Simulation summary

crystal; case; method; remark; energy per metal atom referenced to the bulk phase of the metal [eV]; per-atom atomization energy of the supported cluster, to free atoms and the bare surface [eV]
Ir_2 supported on Si(100)(2×1)-Cl, two Cl per dimer (one on each dimer atom); most stable structure found, including reactions with the surface; rev-vdW-DF2; "the same calculation in r2SCAN+rVV10 missed its lab check; may include a change of the surface itself; an atom lies within the surface; it reacts with the surface, and a lower structure may well be missing"; 1.26; 6.45